Computed values

Task: estimate the DFT (r2SCAN) result for BiAgCs₄ [C2/c].
Answer: principal EFG component Vzz at the Ag site -8.35 ×10²¹ V/m², silver electric field gradient (EFG) asymmetry parameter 0.04, principal EFG component Vzz at the Bi site 11.7 ×10²¹ V/m², bismuth electric field gradient (EFG) asymmetry parameter 0.82, magnitude of the Bi quadrupole coupling constant 119 MHz and highest nuclear quadrupole resonance frequency of bismuth 18.8 MHz